Calculated properties

## ScBiFe2O6 in R3, no. 146
RPBE results
maximum site-projected spin moment: 3.780 Bohr magnetons